DFT results

amorphous Ga-Zn mixed oxide with a molar Ga-to-Zn ratio of 5:1, Ga atom (bonded to 5 O; 3.67 Å from the defect) at interstitial H (charge -1; as H on metal; nearest metals Ga at 1.6 Å, Ga at 2.1 Å, Ga at 2.5 Å, Ga at 3.0 Å and Ga at 3.7 Å) by r2SCAN (remark: such values missed their lab check; a learned potential made the glass; usually not the lowest form at this charge; includes a lasting rearrangement of the glass) => ⁷¹Ga quadrupole coupling constant (C_Q) -27.3 MHz, EFG tensor asymmetry 0.44